Calculated properties

We ran r2SCAN on Y2HfO5 (space group Cmcm) and found that its shear modulus is 51 GPa and its Young's modulus is 139 GPa. When Sr2BiFeS5 (space group Pnma, #62) is calculated with r2SCAN+rVV10, the density is 4.59 g/cm³, the energy above competing phases is 18 meV/atom and the cohesive energy is 4.35 eV/atom.